Calculated properties

B on Si's site next to N on O's site in α-quartz SiO2 (P3221) (charge +1, C1 symmetry, local vibrational mode: the highest of 3) was studied in r²SCAN (remark: its lab check passed, but had no case like this), where its change in harmonic wavenumber when the defect's boron-11 atom is replaced by boron-10 equals 47.5 cm-1. The complex formed by the C interstitial and the H interstitial (Cᵢ–Hᵢ) in diamond cubic Si (charge 0, C1 symmetry, local vibrational mode: the 6th highest of 7) was studied in r²SCAN, where its Δω_harm (¹²C→¹³C at defect C) equals -2.6 cm-1. A N-on-Ga antisite defect (N_{Ga}) in alpha-GaN (charge +2, Cs symmetry, local vibrational mode: the 4th highest of 7, mostly of atoms other than the defect's N, in a phonon gap) was studied in r²SCAN (remark: its lab check passed, but had no case like this), where its harmonic ¹⁴N → ¹⁵N isotope shift for the defect N atom equals -0.4 cm-1. The complex formed by the H interstitial and the H interstitial (Hᵢ–Hᵢ) in cuprite Cu₂O (charge 0, C1 symmetry, local vibrational mode: the 6th highest of 6 found about its light atoms, mostly of atoms other than the defect's H and H, in a phonon gap) was studied in r²SCAN (remark: its lab check passed, but had no case like this; the structure may be metastable in r2SCAN; the defect has a further local mode, which wasn't calculated), where its deuterium isotope shift of the vibrational frequency in the harmonic approximation (both defect H atoms replaced by D) equals -15.0 cm-1, its harmonic H/D frequency ratio with both H atoms of the defect replaced by D equals 1.040 and its harmonic isotopic shift on replacing ¹⁶O with ¹⁸O at a site 0.98 Å from the defect's H equals -10.8 cm-1. The complex formed by a C self-interstitial and the N interstitial (Cᵢ–Nᵢ) in 4H-SiC (No. 186) (4H polytype, charge +1, Cs symmetry, local vibrational mode: the 2nd highest of 5) was studied in r²SCAN, where its Δω_harm (¹²C→¹³C at defect C) equals -24.5 cm-1 and its harmonic isotope shift ν(¹³C) − ν(¹²C) for one C neighbor 1.34 Å from the defect's C equals -20.0 cm-1. Within r²SCAN, the complex formed by a Nb dopant on a Zr site and the H interstitial (Nb_{Zr}–Hᵢ) in monoclinic ZrO₂ (No. 14) (charge -1, C1 symmetry, local vibrational mode: the highest of 3, mainly a stretch of Nb-H) is found to have a H→D isotope shift of the defect's harmonic vibrational frequency of -497.3 cm-1 and a ν(H)/ν(D) (harmonic, H → D at the defect) of 1.403. The complex formed by a N dopant on a S site and a S vacancy defect (N_{S}–Vac_{S}) in 2H-MoS₂ (No. 194) (2H polytype, at the measured lattice, charge +1, C3v symmetry, local vibrational mode: the highest of 2, 2-fold degenerate) was studied in r²SCAN (remark: the structure may be metastable in r2SCAN), where its harmonic ¹⁴N → ¹⁵N isotope shift for the defect N atom equals -21.9 cm-1. The complex formed by In at a substitutional site and the H interstitial (In_{Ge}–Hᵢ) in diamond-cubic Ge (No. 227) (at the measured lattice, charge 0, Cs symmetry, local vibrational mode: the highest of 3, mainly a stretch of Ge-H) was studied in r²SCAN (remark: the cell may be too small; rough, as the stretch pulls hard on its neighbours), where its H→D isotope shift of the defect's harmonic vibrational frequency equals -600.5 cm-1 and its ν(H)/ν(D) (harmonic, H → D at the defect) equals 1.409. The complex formed by a C dopant on a Si site and a P dopant on a Si site (C_{Si}–P_{Si}) in beta-Si₃N₄ (charge +1, Cs symmetry, local vibrational mode: the highest of 5, mainly a stretch of N-C) was studied in r²SCAN, where its Δω_harm (¹²C→¹³C at defect C) equals -19.6 cm-1. The complex formed by a N dopant on an O site and an Al vacancy defect (N_{O}–Vac_{Al}) in alpha-Al₂O₃ (No. 167) (charge +4, C1 symmetry, local vibrational mode: the 3rd highest of 3, mainly a stretch of O-N) was studied in r²SCAN (remark: its lab check passed, but had no case like this), where its harmonic ¹⁴N → ¹⁵N isotope shift for the defect N atom equals -5.0 cm-1. C on O's site next to Zn on Ga's site in β-Ga2O3 (C2/m) (charge +3, at a 4-fold site of Ga and a 3-fold site of O, C1 symmetry, local vibrational mode: the 2nd highest of 3) was studied in r²SCAN (remark: its lab check passed, but had no case like this), where its Δω_harm (¹²C→¹³C at defect C) equals -38.5 cm-1. Within r²SCAN, the complex formed by a Hf vacancy defect and the H interstitial (Vac_{Hf}–Hᵢ) in monoclinic HfO₂ (No. 14) (charge -3, C1 symmetry, local vibrational mode: the highest of 2, mainly a stretch of O-H) (remark: rough, as the stretch pulls hard on its neighbours) is found to have a H→D isotope shift of the defect's harmonic vibrational frequency of -897.0 cm-1, a ν(H)/ν(D) (harmonic, H → D at the defect) of 1.371 and a harmonic isotopic shift on replacing ¹⁶O with ¹⁸O at a site 0.99 Å from the defect's H of -11.3 cm-1. The complex formed by a N dopant on an O site and a N dopant on an O site (N_{O}–N_{O}) in wurtzite ZnO (charge +2, C1 symmetry, local vibrational mode: the only one, mainly a stretch of N-N) was studied in r²SCAN (remark: its lab check passed, but had no case like this; the structure may be metastable in r2SCAN; the structure changed as it relaxed), where its harmonic isotopic shift on replacing both ¹⁴N atoms of the defect with ¹⁵N equals -75.9 cm-1. Within r²SCAN, the complex formed by the vacancy and the H interstitial (Vac_{C}–Hᵢ) in cubic diamond (C) (charge -1, C3v symmetry, local vibrational mode: the highest of 2, mainly a stretch of C-H) is found to have a H→D isotope shift of the defect's harmonic vibrational frequency of -812.5 cm-1, a ν(H)/ν(D) (harmonic, H → D at the defect) of 1.360 and a ¹²C→¹³C isotope shift of the harmonic frequency for one C atom 1.07 Å from the defect's H of -8.8 cm-1. The complex formed by an O dopant on a N site and the H interstitial (O_{N}–Hᵢ) in 2H-AlN (charge 0, Cs symmetry, local vibrational mode: the highest of 3) was studied in r²SCAN, where its H→D isotope shift of the defect's harmonic vibrational frequency equals -555.8 cm-1 and its ν(H)/ν(D) (harmonic, H → D at the defect) equals 1.399. Si on Hf's site next to interstitial H in HfSiO4 (I41/amd) (charge -1, C1 symmetry, local vibrational mode: the highest of 4, mainly a stretch of Si-H) was studied in r²SCAN, where its H→D isotope shift of the defect's harmonic vibrational frequency equals -763.4 cm-1, its ν(H)/ν(D) (harmonic, H → D at the defect) equals 1.388 and its isotopic shift Δν in the harmonic approximation (³⁰Si relative to ²⁸Si at the Si atom of the defect) equals -3.2 cm-1. Al on In's site next to interstitial H in bixbyite In2O3 (Ia-3) (charge +1, C1 symmetry, local vibrational mode: the 3rd highest of 4, a bend or wag of H across its bond to O) was studied in r²SCAN, where its harmonic isotopic shift on replacing ¹⁶O with ¹⁸O at a site 0.98 Å from the defect's H equals -1.3 cm-1. The complex formed by a Si dopant on a Ga site and an O self-interstitial (Si_{Ga}–Oᵢ) in indium gallium zinc oxide InGaZnO₄ (No. 10) (Ga and Zn ordered in rows, charge -1, C1 symmetry, local vibrational mode: the highest of 4) was studied in r²SCAN (remark: its lab check passed, but had no case like this), where its isotopic shift Δν in the harmonic approximation (³⁰Si relative to ²⁸Si at the Si atom of the defect) equals -2.3 cm-1, its isotopic shift in harmonic frequency when the defect's ¹⁶O is replaced by ¹⁸O equals -38.5 cm-1 and its harmonic isotopic shift on replacing ¹⁶O with ¹⁸O at a site 1.66 Å from the defect's Si equals -5.0 cm-1. The complex formed by a N dopant on an O site and a La vacancy defect (N_{O}–Vac_{La}) in rhombohedral LaAlO₃ (charge +2, C1 symmetry, local vibrational mode: the 3rd highest of 3 found about its light atoms) was studied in r²SCAN (remark: its lab check passed, but had no case like this; the structure may be metastable in r2SCAN; further local modes may be missing), where its harmonic ¹⁴N → ¹⁵N isotope shift for the defect N atom equals -3.9 cm-1.